Calculated properties

| formula | symmetry | system | functional | remark | result |
|---|---|---|---|---|---|
| ZrNbSb | Pnma | - | DFT-LDA | doubtful: it includes the strain energy of another functional's geometry | enthalpy of formation -0.56 eV atom⁻¹ |
| RbMgBi | P4/nmm | - | DFT (PBEsol) | - | enthalpy of formation -0.49 eV atom⁻¹ |
| CsCl-type RuSi | - | silver-for-ruthenium substitution (Ag_Ru), 1 of 16 replaced | r²SCAN+rVV10 | - | substitutional energy 4.21 eV |
| BaRh2GeP | - | film with its surfaces parallel to the (100) planes, roughly 8 Å in thickness, outermost Rh sites occupied by Ir | GAM | - | near-Fermi-level density of states (DOS, window half-width ≈ 0.2 eV) 0.572 states/eV per atom |
| Hg3SSe2 | Cc | - | BEEF-vdW | - | computed band gap Eg 0.00 eV |
| Ti5Cr | Cmmm | (100) surface, d_slab = 6.7 Å | DFT (r2SCAN) | - | surface energy σ 2.17 J m-2 |
| La3NPSb | P21/m | (001) surface, 9.2 Å film | hybrid DFT (HSE06) | - | computed smallest valence-to-conduction band gap at the same k-point 0.441 eV |
| Ga2Al3N5 | Imm2 | cadmium-for-aluminum substitution (Cd_Al) (site 2 of 2), 1 of 15 replaced | BEEF-vdW | - | net spin magnetization integrated over the cell 0.998 μB; maximum atom-resolved spin moment 0.124 μB |